Computed values

## CF2CCHC(CF2)OH adsorbed on the Al/Cu-terminated (101) surface of θ-CuAl2
r2SCAN+rVV10//rev-vdW-DF2 results
remark: the same calculation in rev-vdW-DF2 missed its lab check on binding energies
harmonic free energy of adsorption at 10 Pa and 200 °C: -1.21 eV
harmonic free energy of adsorption at 10 Pa and 300 °C: -0.90 eV
harmonic free energy of adsorption at 10 Pa and 400 °C: -0.59 eV

## CH2CHCHCH2 on the Hf/N-terminated (100) surface of HfN
optB88-vdW//rev-vdW-DF2 results
remark: the same calculation in rev-vdW-DF2 missed its lab check on binding energies
harmonic free energy of adsorption at 10 Pa and 200 °C: -1.25 eV
harmonic free energy of adsorption at 10 Pa and 300 °C: -0.97 eV
harmonic free energy of adsorption at 10 Pa and 400 °C: -0.70 eV

## Al(C2H5)2(dmap) adsorbed on Al/Cu-terminated η2-CuAl(001) (axes b < c < a), dmap: 1-dimethylamino-2-propoxide
rev-vdW-DF2 results
remark: this method missed its lab check on binding energies
harmonic free energy of adsorption at 10 Pa and 200 °C: -0.60 eV
harmonic free energy of adsorption at 10 Pa and 300 °C: -0.29 eV
harmonic free energy of adsorption at 10 Pa and 400 °C: 0.01 eV

## SiF2I2 adsorbed on a Si-terminated ZrSi2(021) slab (axes c < a < b)
r2SCAN+rVV10//rev-vdW-DF2 results
remark: the same calculation in rev-vdW-DF2 missed its lab check on binding energies; some starts fell apart, so it may be short-lived
harmonic free energy of adsorption at 10 Pa and 200 °C: 0.74 eV
harmonic free energy of adsorption at 10 Pa and 300 °C: 1.00 eV
harmonic free energy of adsorption at 10 Pa and 400 °C: 1.25 eV

## adsorbed Zn(C2H5)2 on Pt(111)
rev-vdW-DF2 results
remark: this method missed its lab check on binding energies; some starts fell apart, so it may be short-lived
harmonic free energy of adsorption at 10 Pa and 200 °C: -0.35 eV
harmonic free energy of adsorption at 10 Pa and 300 °C: -0.10 eV
harmonic free energy of adsorption at 10 Pa and 400 °C: 0.14 eV

## MoH2Cp2 adsorbed on Mo(110)
rev-vdW-DF2 results
remark: this method missed its lab check on binding energies; an adsorbate's ring lies on the surface, and has nearly left its metal; some starts fell apart, so it may be short-lived
harmonic free energy of adsorption at 10 Pa and 200 °C: -3.41 eV
harmonic free energy of adsorption at 10 Pa and 300 °C: -3.13 eV
harmonic free energy of adsorption at 10 Pa and 400 °C: -2.85 eV

## surface-bound Al(N(CH₃)₂)2Cl on NiAl(100) with aluminum termination
optB88-vdW//rev-vdW-DF2 results
remark: the same calculation in rev-vdW-DF2 missed its lab check on binding energies
harmonic free energy of adsorption at 10 Pa and 200 °C: -2.08 eV
harmonic free energy of adsorption at 10 Pa and 300 °C: -1.75 eV
harmonic free energy of adsorption at 10 Pa and 400 °C: -1.43 eV

## adsorbed Al(CH3)Cl2 on Al-terminated Ni2Al3(10-11)
RPBE//rev-vdW-DF2 results
remark: the same calculation in rev-vdW-DF2 missed its lab check on binding energies
harmonic free energy of adsorption at 10 Pa and 200 °C: -0.30 eV
harmonic free energy of adsorption at 10 Pa and 300 °C: -0.04 eV
harmonic free energy of adsorption at 10 Pa and 400 °C: 0.21 eV

## HI at Al-terminated ZrAl3(110) (D0₂₃ phase)
rev-vdW-DF2 results
remark: this method missed its lab check on binding energies; some starts fell apart, so it may be short-lived
harmonic free energy of adsorption at 10 Pa and 200 °C: 0.64 eV
harmonic free energy of adsorption at 10 Pa and 300 °C: 0.86 eV
harmonic free energy of adsorption at 10 Pa and 400 °C: 1.07 eV

## BH2OC(CF3)(CHC(CF3)(O)) adsorbed on Rh(100)
optB88-vdW//rev-vdW-DF2 results
remark: the same calculation in rev-vdW-DF2 missed its lab check on binding energies; a lower, chelated state may have been missed; some starts fell apart, so it may be short-lived
harmonic free energy of adsorption at 10 Pa and 200 °C: -1.23 eV
harmonic free energy of adsorption at 10 Pa and 300 °C: -0.93 eV
harmonic free energy of adsorption at 10 Pa and 400 °C: -0.64 eV

## SiCl3OC(CH3)(CHC(CH3)(O)) adsorbed on Sc/Si-terminated ScSi(010) (axes c < a < b)
rev-vdW-DF2 results
remark: this method missed its lab check on binding energies; a lower, chelated state may have been missed
harmonic free energy of adsorption at 10 Pa and 200 °C: -1.92 eV
harmonic free energy of adsorption at 10 Pa and 300 °C: -1.61 eV
harmonic free energy of adsorption at 10 Pa and 400 °C: -1.31 eV

## Co(tmeda)Cl2 adsorbed on Si-terminated CoSi2(111), tmeda: tetramethylethylenediamine
r2SCAN+rVV10//rev-vdW-DF2 results
remark: the same calculation in rev-vdW-DF2 missed its lab check on binding energies; some starts fell apart, so it may be short-lived
harmonic free energy of adsorption at 10 Pa and 200 °C: -0.76 eV
harmonic free energy of adsorption at 10 Pa and 300 °C: -0.45 eV
harmonic free energy of adsorption at 10 Pa and 400 °C: -0.15 eV

## CH3C(CH2)CH3 on the Al/Ru-terminated (110) surface of RuAl
optB88-vdW//rev-vdW-DF2 results
remark: the same calculation in rev-vdW-DF2 missed its lab check on binding energies
harmonic free energy of adsorption at 10 Pa and 200 °C: 0.09 eV
harmonic free energy of adsorption at 10 Pa and 300 °C: 0.37 eV
harmonic free energy of adsorption at 10 Pa and 400 °C: 0.63 eV

## SiI3OCH(CH3)2 on the Si/Ti-terminated (0001) surface of Ti5Si3
RPBE//rev-vdW-DF2 results
remark: the same calculation in rev-vdW-DF2 missed its lab check on binding energies; the program warned about an electronic state; an adsorbate has partly split
harmonic free energy of adsorption at 10 Pa and 200 °C: 0.20 eV
harmonic free energy of adsorption at 10 Pa and 300 °C: 0.50 eV
harmonic free energy of adsorption at 10 Pa and 400 °C: 0.80 eV

## adsorbed Ni(CH2CHCH2)2 on the Ni-terminated (100) surface of δ-Ni2Si (axis convention b < a < c)
rev-vdW-DF2 results
remark: this method missed its lab check on binding energies
harmonic free energy of adsorption at 10 Pa and 200 °C: -1.68 eV
harmonic free energy of adsorption at 10 Pa and 300 °C: -1.40 eV
harmonic free energy of adsorption at 10 Pa and 400 °C: -1.11 eV

## CH3CHNCH3 adsorbed on the NiSi (010) facet terminated by nickel and silicon (b axis shortest, c axis longest)
RPBE//rev-vdW-DF2 results
remark: the same calculation in rev-vdW-DF2 missed its lab check on binding energies
harmonic free energy of adsorption at 10 Pa and 200 °C: 0.38 eV
harmonic free energy of adsorption at 10 Pa and 300 °C: 0.67 eV
harmonic free energy of adsorption at 10 Pa and 400 °C: 0.96 eV